[r2SCAN] PdPt₃Zn₄ (I4/mmm): field gradient Vzz (Pd) = 7.24 ×10²¹ V/m², field gradient's asymmetry (Pd) = 0.00, quadrupole coupling size (Pd) = 116 MHz, highest NQR line (Pd) = 34.7 MHz, field gradient Vzz (Zn) = -2.14 ×10²¹ V/m², field gradient's asymmetry (Zn) = 0.49
[r2SCAN] MoCoP₂ (P6₃/mmc): field gradient Vzz (Mo) = -5.08 ×10²¹ V/m², field gradient's asymmetry (Mo) = 0.00, quadrupole coupling size (Mo) = 2.70 MHz, highest NQR line (Mo) = 0.811 MHz, field gradient Vzz (Co) = -0.21 ×10²¹ V/m², field gradient's asymmetry (Co) = 0.00